First-principles data

r2SCAN run on Ba2RhTaO6 (Fm-3m) finished: volume = 13.3 Å³/atom
r2SCAN run on Sc3FeRu4 (P4/mmm) finished: volume = 15.5 Å³/atom
r2SCAN run on CaMgNb2O6 (P4_2/nmc) finished: volume = 11.6 Å³/atom
r²SCAN+U run on TiSi2O5 (Immm) finished: volume = 13.6 Å³/atom